1. hexagonal Ti2AlN (space group P6_3/mmc), Pd_Ti center: optB86b-vdW on r²SCAN geometries (remark: not checked against measurements) solution energy (against bulk Pd and bulk Ti) 2.10 eV